## O vacancy with added N near the amorphous Al2O3/amorphous In3GaZn2O8 interface, 5.2 angstroms inside the Al2O3 (amorphous) from interface 1
DFT (r2SCAN) results
remark: one site in one model; the same calculation in HSE06 missed its lab check
ε(+1/0) − E_VBM, a-In3GaZn2O8: 0.43 eV

## O vacancy with added N near the amorphous HfO2/amorphous In3GaZn2O8 interface, 0.5 angstroms inside the In3GaZn2O8 (amorphous) from interface 1
TASK results
remark: one site in one model; one charge is only metastable; the glass itself may hold the carrier; includes a wider rearrangement of the stack; the same calculation in HSE06 missed its lab check
ε(+4/+3) − E_VBM, a-In3GaZn2O8: -0.48 eV